Simulation summary

Formula	Space group	System	Theory	Result
FeCo6Al5	C2/m	-	PBEsol+DMFT	max. long-lived d moment (PM state) 2.544 Bohr magnetons; instantaneous d-shell moment (maximum over sites) 2.755 Bohr magnetons
RbCo2Se2	I4/mmm	Te at the Se position (TeSe), 1 in 10	PBEsol+DMFT	max. long-lived d moment (PM state) 0.657 Bohr magnetons; instantaneous d-shell moment (maximum over sites) 1.585 Bohr magnetons
LiNi14Au5	I4/m	-	PBEsol+DMFT	max. long-lived d moment (PM state) 0.376 Bohr magnetons; instantaneous d-shell moment (maximum over sites) 1.024 Bohr magnetons
B-Ta2O5	C2/c	Mo substituting for Ta, 25% Mo	PBEsol+DMFT	max. long-lived d moment (PM state) 0.853 Bohr magnetons; instantaneous d-shell moment (maximum over sites) 1.640 Bohr magnetons
Ir8Pd	I4/mmm	-	PBEsol+DMFT	max. long-lived d moment (PM state) 0.024 Bohr magnetons; instantaneous d-shell moment (maximum over sites) 0.849 Bohr magnetons; quasiparticle mass enhancement 1.005
FeMn2S4	Cm	neutral Mn vacancy (VMn) (4-fold site), 28-atom cell	PBEsol+DMFT	max. long-lived d moment (PM state) 4.003 Bohr magnetons; instantaneous d-shell moment (maximum over sites) 4.115 Bohr magnetons
V4In2CN	P-3m1	Si at the C position (Si_C), 1 in 4	PBEsol+DMFT	max. long-lived d moment (PM state) 0.284 Bohr magnetons; instantaneous d-shell moment (maximum over sites) 1.861 Bohr magnetons
Fe3Co2Pt3Ni4	Pm	-	PBEsol+DMFT	max. long-lived d moment (PM state) 2.587 Bohr magnetons; instantaneous d-shell moment (maximum over sites) 2.806 Bohr magnetons
Ti3TaCo8	P-4m2	Fe substituting for Co (site 1 of 2), 12.5% Fe	PBEsol+DMFT	max. long-lived d moment (PM state) 0.697 Bohr magnetons; instantaneous d-shell moment (maximum over sites) 1.905 Bohr magnetons
YCuMnTe3	Cmcm	2D form, 2 layers	PBEsol+DMFT	max. long-lived d moment (PM state) 4.189 Bohr magnetons; instantaneous d-shell moment (maximum over sites) 4.248 Bohr magnetons
Fe2Ni3Cu	P4/mmm	-	PBEsol+DMFT	max. long-lived d moment (PM state) 2.236 Bohr magnetons; instantaneous d-shell moment (maximum over sites) 2.589 Bohr magnetons
ScRhGaAl4	P4/mmm	In at the Al position (InAl), 1 in 16	PBEsol+DMFT	max. long-lived d moment (PM state) 0.020 Bohr magnetons; instantaneous d-shell moment (maximum over sites) 1.089 Bohr magnetons